Within r2SCAN+rVV10, a surface O atom (bonded to Si, and to Hf of the adsorbate; 0.2 Å below the adsorbate-free surface's top heavy atom) beside the adsorbed product of the step O-H* + HfCp(NMe2)3 → O-Hf(C5H5)(NMe2)2* + HNMe2 on low-cristobalite SiO2 (101) facet terminated by single silanols at 4.9/nm² (θ = 0.61 nm⁻²) (remark: the product may have lower forms) is found to have a d_O-Si of 1.60 angstrom and an O(surface)-Hf(adsorbate) bond distance of 1.98 angstrom. A Ga atom (neighbours O at 1.83, 1.91, 1.91, 1.92 and 2.15 Å; nearest metal Ga at 2.96 Å; 4.05 Å from the defect) at an O vacancy (charge +1; the missing O was bonded to 3 Ga; nearest metals Ga at 1.7 Å, Ga at 2.0 Å, Ga at 2.3 Å, Ga at 3.1 Å and Ga at 3.2 Å) in amorphous form of Ga2O3 was studied in r2SCAN meta-GGA (remark: not checked against measurements; a learned potential made the glass; this method's Ga and In couplings were 30 to 70% too small in two measured radicals; the isotropic part lacks core polarization; this form is never the stable one in HSE06), where its A_iso(⁶⁹Ga) equals 40.2 MHz, its smallest-magnitude principal value of the ⁶⁹Ga hyperfine tensor equals 38.9 MHz, its intermediate-magnitude ⁶⁹Ga A-tensor principal component equals 39.0 MHz and its largest-magnitude principal value of the ⁶⁹Ga hyperfine tensor equals 42.9 MHz.